Computed values

crystal & case & method & longitudinal modulus C$_L$ as entered in AMSET [GPa] \\
\hline
demicheleite-(Cl) (BiSCl) & temperature: 300, bands: hse06, carriers: electrons, doping: 19 & strained cells' stresses (r2SCAN+D4) & 37 \\